Simulation summary

1. O3 adsorbed on the Rh(111) surface with 1.9 preadsorbed Cp ligands per nm², A = 1.57 nm²: rev-vdW-DF2 (remark: this method missed its lab check on clean surfaces; includes a transfer of charge that depends on the cell, and is probably overstated; an adsorbed state may be short-lived; only a state on top of the layer, and a chemisorbed one may have been missed; it may split as it lands) adsorption energy (negative if bound) -0.91 eV
2. reaction Ni(CH2CHCH2)(Cp)* → Ni(Cp)* + CH2CHCH2* on Ni/Si-terminated NiSi(010) (axes b < a < c): r2SCAN+rVV10//rev-vdW-DF2 (remark: the same calculation in rev-vdW-DF2 missed its lab check) activation barrier from the adsorbed reactant 0.03 eV, energy of the transition state relative to the gas-phase reactant -3.06 eV
3. zinc-blende ZnS(110) with a monolayer of H2S (one per top-layer Zn) that is one-third dissociated to SH and H, N atom (in C5H16NSi, which has no bond to the surface; bonded to H, 2 C and Si; donating an H bond to S) of reacted SiMe3(NMe2) (turned into C5H16NSi (with H from the slab, with no bond to the surface)), surface coverage 0.82 nm⁻²: r2SCAN ΔSCF on r2SCAN+rVV10 geometries (remark: not checked against measurements; the surface is metastable, as it has a lower form; other products may be lower) core-level N 1s binding-energy shift (relative to N bonded to 2 C and Si in gaseous SiMe3(NMe2)) 2.58 eV, initial-state part of the N 1s shift (relative to N bonded to 2 C and Si in gaseous SiMe3(NMe2)) 3.85 eV, final-state (screening) part of the N 1s shift (relative to N bonded to 2 C and Si in gaseous SiMe3(NMe2)) -1.27 eV
4. SiF3-Si(SiH3)2GeH3 + H2O2 reaction in water (Si-Si bond oxidation, SiGe cluster model), 3 additional explicit water molecules, 1 M etchant, stepwise oxidation: PBE0-D3(BJ)/SMD//B3LYP-D4 (remark: this method missed its lab check) Gibbs energy barrier at 25 °C (largest rise from the reactants or any minimum reached first) 42.2 kJ/mol, log10 of the Eyring rate per bond in s⁻¹ (25 °C, 1 mol/L of etchant) 5.4
5. (101) face of α-cristobalite SiO2 carrying 4.9 OCH3 per nm², etch step (*O)3Si(OCH3) + HF(g) + NH3(g) → (*O)3SiF + CH3OH(g) + NH3(g) (HF replacing OCH3, with NH3 as the proton's relay), in-plane cell area of 1.63 nm²: r2SCAN+rVV10 (remark: this method missed its lab check on barriers; the saddle covers only part of the step) activation barrier (from the adsorbed state) 0.41 eV, transition-state energy (relative to the separated reactants) -0.73 eV, reverse barrier (from the adsorbed products) 0.37 eV, overall barrier (largest rise from any state to a later one, desorption included) 0.87 eV
6. bare (10-10) facet of hexagonal wurtzite ZnO, surface Zn atom (bonded to 3 O, and to F of the adsorbate; 1.0 Å below the adsorbate-free surface's top heavy atom; Zn-O 1.86 to 1.96 Å, Zn-adsorbate F 2.01 Å; one of 3 alike) beside the adsorbed product of the step WF5* → WF4* + F* (earlier: WF6 dissociates at its bond to F), surface coverage 0.75 nm⁻²: PBEsol ΔSCF on r2SCAN+rVV10 geometries (remark: its lab check passed, but had no case like this; its calibration, in a metal, may not carry over; the product may have lower forms) core-level Zn 2p3/2 binding energy (from the vacuum level of the adsorbate-free surface, calibrated to one measured line) 1026.19 eV
7. gas-phase abstraction Ru(C2H5)Cp(CO)2 + Br → Ru(CH3CH)Cp(CO)2 + HBr: collision-limit rate theory on r2SCAN-D4//ωB97X-D3(BJ) (remark: not checked against measurements; no saddle was found, and the real rate may be far lower) log10 of an upper bound on the rate constant in cm³ molecule⁻¹ s⁻¹ (100 °C, high-pressure limit) -10.2, log10 of an upper bound on the rate constant in cm³ molecule⁻¹ s⁻¹ (200 °C, high-pressure limit) -9.8, log10 of an upper bound on the rate constant in cm³ molecule⁻¹ s⁻¹ (300 °C, high-pressure limit) -9.6, log10 of an upper bound on the rate constant in cm³ molecule⁻¹ s⁻¹ (400 °C, high-pressure limit) -9.5
8. acid dissociation [Ba(NO3)(H2O)8]⁺ ⇌ [Ba(NO3)(OH)(H2O)7] + H⁺ in water, ligand, in any protonation state: nitrate: ωB97M-V/C-PCM//B3LYP-D4 with no outer waters and a literature proton hydration energy (remark: the same calculation in ωB97M-V/SMD missed its lab check) pKa at 25 °C 15.4
9. Ta4N5 [I4/m], C migration by the interstitial mechanism, on the way C takes a site of N and pushes that atom out: RPBE on rescaled r2SCAN geometries (remark: not checked against measurements) migration barrier for diffusion in three dimensions (without zero-point energy) 3.60 eV, migration barrier for diffusion in three dimensions (with zero-point energy from r2SCAN) 3.57 eV
10. ZrC [Fm-3m], Ge migration by the vacancy mechanism, on C's site, paired with a vacancy of C: r2SCAN meta-GGA (remark: not checked against measurements; activation energies built on it missed their lab check) migration barrier (in all three dimensions) 3.05 eV, top of the highest hop in which the guest moves (above the lowest guest-vacancy pair) 2.98 eV
11. SiH2I2 adsorbate on RuSi(110) in the CsCl structure, terminated by both Ru and Si, carrying 5.1 preadsorbed I per nm², A = 0.97 nm²: rev-vdW-DF2 shortest bond from adsorbate I to surface Ru 2.83 Å, longest I-Si bond length within the adsorbate 2.52 Å, longest Si-H bond length within the adsorbate 1.49 Å
12. GaP, iridium at the gallium position, total magnetic moment 3 μB for q = -1 and 2 μB for q = -2: HISS (remark: the spin is unsure; such values missed their lab check) emission width at 0 K (electron capture at charge -1) 0.14 eV, emission width at 0 K (hole capture at charge -2) 0.15 eV
13. reaction ScCp2Cl(g) + 10 SiHCl3(g) → ScSi(s) + 6 SiCl4(g) + 3 SiCl2(g) + 5 C2H2(g) + 9/2 H2(g) + HCl(g): optB88-vdW//rev-vdW-DF2 (remark: this method missed its lab check, putting depositions too far uphill) electronic reaction energy 17.51 eV, reaction free energy with each gas at 1 bar (200 °C) 11.08 eV, reaction free energy with each gas at 1 bar (300 °C) 9.90 eV, reaction free energy with each gas at 1 bar (400 °C) 8.72 eV
14. 4H-SiC, scandium at the silicon position adjacent to arsenic at the silicon position, 4H polytype, charge +1, spin 1/2, on the hexagonal site of Si and the quasi-cubic site of Si, about Cs symmetry, nucleus: Si with 4 C at 1.86 to 1.88 Å, 1.86 Å from the atom with the most spin, mean of 2 alike: HSE06 hybrid DFT (remark: the isotropic part lacks core polarization) isotropic ²⁹Si hyperfine coupling a 29.1 MHz, axial ²⁹Si hyperfine coupling b (A∥ = a + 2b) 0.65 MHz
15. zinc blende AlN with In on 16.7% of the cation sites and La on 16.7% of the cation sites, stress-free, one quasi-random Al32In8La8N48 cell: r2SCAN+rVV10 volume per cation site 25.20 Å³
16. gas-phase protonolysis CpRh(CO)2 + PH3 → Rh(PH2)(CO)2 + CpH: PBE0-D3(BJ)//ωB97X-D3(BJ) (remark: the same calculation in ωB97M-V missed its lab check on transition metals' reaction enthalpies) reaction enthalpy at 298 K 132.0 kJ/mol